## α-cristobalite SiO2(101) with 4.9 single silanols per nm², surface O atom (bonded to Si, and to Hf of the adsorbate; 0.4 Å below the adsorbate-free surface's top heavy atom) beside the adsorbed product of the step O-Hf(OEt)3* + H2O → O-Hf(OH)(OEt)2* + EtOH (earlier: Hf(OEt)4 monomer binds at O-H and loses OEt as EtOH), coverage 0.61 per nm²
HSE06 ΔSCF on r2SCAN+rVV10 geometries results
remark: its lab check passed, but had no case like this; the product may have lower forms
core-level O 1s binding energy (from the vacuum level of the adsorbate-free surface, calibrated to one measured line): 536.94 eV
core-level O 1s binding-energy shift (relative to the substrate's own line): -1.01 eV

## fluorinated (001) surface of monoclinic HfO2 with a bridging F coverage of 7.6 nm⁻², surface O atom (bonded to H and 2 Hf; 0.1 Å below the adsorbate-free surface's top heavy atom) beside reacted HF (split into F (on Hf) and H (on O)), at a coverage of 0.95/nm²
r2SCAN ΔSCF on r2SCAN+rVV10 geometries results
remark: its lab check passed, but had no case like this; one of several forms of this termination; the surface is metastable, as it has a lower form; other products may be lower
core-level O 1s binding energy (from the vacuum level of the adsorbate-free surface, calibrated to one measured line): 538.12 eV
core-level O 1s binding-energy shift (relative to the substrate's own line): 1.68 eV
initial-state part of the O 1s shift (relative to the substrate's own line): 0.43 eV
final-state (screening) part of the O 1s shift (relative to the substrate's own line): 1.25 eV